Compound, Space group, Functional, Volume [Å³ per atom]
Nb5Pb, "P2/m, monoclinic", DFT (r2SCAN), 19
SrMgCu2, "R-3m, rhombohedral", HISS, 24
Zr2Sn, "I4/mmm, tetragonal", DFT (r2SCAN), 23
CuNb2S5O, P1, DFT (r2SCAN), 21